Task: estimate the HSE06 on r2SCAN geometries result for an O atom (bonded to 1 Ga and 2 Zn; 2.99 Å from the defect) at an O vacancy holding one H (charge +1; as H on metal; the missing O was bonded to 1 In, 1 Ga and 1 Zn; nearest metals Ga at 1.5 Å, Zn at 2.4 Å, In at 3.3 Å, Zn at 3.4 Å and Zn at 3.4 Å) in low-density a-InGaZnO4 (ρ = 5.24 g/cm³) (remark: such values missed their lab check; a learned potential made the glass).
Answer: quadrupole coupling C_Q of ¹⁷O 4.98 MHz

Task: estimate the HSE06 ΔSCF on r2SCAN+rVV10 geometries result for a C atom (in C9H23HfN3; bonded to 3 H and N; C-N 1.45 Å; one of 2 alike) of the adsorbed product of the step O-Hf(NEtMe)3* + H → O-Hf(NEtMe)2(NMeCHMe)* + H2 (earlier: Hf(NEtMe)4 binds at O-H and loses NEtMe as HNEtMe) on α-cristobalite SiO2 (101) with silanol number αOH = 4.9 nm⁻² (single silanols) (adsorbed at an areal density of 0.61/nm²) (remark: not checked against measurements; the product may have lower forms).
Answer: core-level C 1s binding-energy shift (relative to C bonded to 3 H and N in gaseous Hf(NEtMe)4) -0.15 eV

Task: estimate the ωB97M-V//ωB97X-D3(BJ) result for the gas-phase dissociative electron attachment e⁻ + WO2Me2 → W(O)Me2⁻ + O (remark: not checked against measurements).
Answer: thermochemical threshold energy at 0 K 6.44 eV

Q: What does one-shot HSE06 on r2SCAN+rVV10 orbitals and geometries give for an isolated slab with 8 metal-atom layers built from bulk P42/nmc HfO2 in the (100) orientation (3 adsorbed H2O per face per 37 Å² surface unit cell, indices based on a 3.6 × 3.6 × 5.2 Å unit cell) (remark: this method missed its lab check; it may have no barrier to the lower form; some molecules are loosely bound and turn easily; sensitive to the arrangement of H; only metastable; the k-mesh can miss a band edge)?
A: The ionisation energy (from the bulk band edge, mean of both faces) is 7.26 eV.

Task: estimate the r2SCAN+rVV10 result for the band of the Ge-H stretch of GeH bonded to Ge and two Si (one mode per cell) at the reacting site before the step GeH3* → GeH* + H2(g) (at two bonded surface atoms (Ge-GeH3 and Ge-H)) on Si(110) with adsorbed H covering the rest of the surface (in-plane cell area of 1.3 nm²).
Answer: mean length of the stretching bonds 1.542 Å and Cartesian force constant between the bond's two atoms (along the bond) 14.8 eV/Å²

Task: estimate the RPBE//rev-vdW-DF2 result for adsorbed layer of Ru atoms on Al-terminated RuAl(100) (in-plane cell area 1.07 nm²) (remark: not checked against measurements; at best metastable in rev-vdW-DF2).
Answer: mean formation energy per adsorbate (22.3 per nm², against Ru(s)) 0.40 eV

Task: estimate the PBEsol on r2SCAN geometries result for Sn diffusing by the vacancy mechanism in cobalt disilicide (space group Fm-3m, #225) (substitutional on the Si site, paired with V_Si) (remark: not checked against measurements; a structure wasn't relaxed in its final electronic state; the host rearranges differently round the pair and the lone vacancy).
Answer: solute-vacancy binding energy (positive if they attract) 0.39 eV

Q: What does rev-vdW-DF2 give for Ru(0001) with adsorbed SiN?
A: The shortest bond from adsorbate N to surface Ru is 1.99 Å, the shortest bond from adsorbate Si to surface Ru is 2.52 Å and the N-Si bond length within the adsorbate is 1.81 Å.

Q: What does transition-state theory on optB88-vdW//r2SCAN+rVV10 give for the reaction HfCp(NMe2)3 → Hf(C5H5)(NMe2)2* + NMe2* (HfCp(NMe2)3 = (cyclopentadienyl)tris(dimethylamido)hafnium) at a full inhibitor layer of methanesulfonic acid (bound by MeSO3H → CH3SO3* + ½ H2; 6.1 per nm²) on bare W(110) (1.48 nm² cell, gas at 10 Pa) (remark: not checked against measurements; a surface atom is drawn up, over an unknown barrier; from a constrained structure, not a true saddle; its electronic state is in doubt; with estimated vibrations)?
A: The log10 of the rate constant of the reaction from the adsorbed state in s⁻¹ (250 °C) is -66.8.

Q: What does PBEsol give for off-center N on the Mo site in molybdenum (space group Im-3m, #229) (remark: not checked against measurements)?
A: The formation energy relative to that of N's most stable site is 1.02 eV.

Q: What does r2SCAN with half a core hole give for an O atom (neighbours Zn at 1.91 Å (which has 4 O), In at 2.15 Å (5 O), In at 2.35 Å (6 O), In at 2.43 Å (6 O); 2.79 Å from the defect) at an O vacancy (charge +2; the missing O was bonded to 2 In and 2 Zn; nearest metals Zn at 1.9 Å, In at 2.2 Å, In at 2.3 Å, Zn at 2.6 Å and Ga at 3.2 Å) in amorphous phase of In-Ga-Zn-O with 5:1:6 cation stoichiometry (broadened by 1 eV, energy scale aligned to the experimental peak of ZnO) (remark: not checked against measurements; a learned potential made the glass)?
A: The peak cross-section of the O K-edge absorption (1st of 4 peaks) is 1.13 Mb, the peak cross-section of the O K-edge absorption (2nd of 4 peaks) is 0.82 Mb, the peak cross-section of the O K-edge absorption (3rd of 4 peaks) is 0.86 Mb and the peak cross-section of the O K-edge absorption (4th of 4 peaks) is 0.43 Mb.

Q: What does HSE06 give for an N vacancy near the interface of Si3N4 on the polar faces of Al0.25Ga0.75N (1.2 Å into the amorphous Si3N4 from interface 1, the metal face, (0001), of Al0.25Ga0.75N against Si3N4, total charge +2, reaction: H in the N vacancy → the vacancy + H on a nearby anion) (remark: one path at one site in one model; the products have a lower arrangement; not checked against measurements)?
A: The reaction energy (final less initial state) is 0.12 eV.